crystal	symmetry	case	theory	result
In6P3AsSb2	P3m1	-	r²SCAN	cell parameter a 4.348 angstrom; lattice constant c 21.40 angstrom; density ρ 5.215 g/cc; mean NN distance 2.614 angstrom
Pb5MgSe3Te3	P3m1	-4.5% biaxial strain in the (11-20) plane	HSE	cell parameter a 4.298 angstrom; lattice constant c 20.76 angstrom; density ρ 8.059 g/cc; mean NN distance 2.924 angstrom; distance from lead to the closest atom in its first coordination shell 2.944 angstrom; longest Pb bond length in the first coordination shell 3.215 angstrom